Computed values

Task: estimate the a fit to the RPA's screening (on r²SCAN's bands) result for high-temperature clinoenstatite (MgSiO3) [C2/c].
Answer: screening parameter μ 1.43 Å⁻¹

Q: What does DFT (r2SCAN) give for Pd₄Te [Fdd2]?
A: The plasma frequency anisotropy ωp,mid/ωp,max along the principal axes is 0.77, the total solar absorptance of a smooth, flat surface is 39 %, the light transmittance τv of a layer of thickness 10 nm under daylight illumination is 24 %, the localized surface plasmon resonance quality factor −ε1/ε2 at 800 nm is 0.202, the reflectance R at λ = 800 nm is 60 % and the polarization-dependent reflectance difference (800 nm) is 10 points.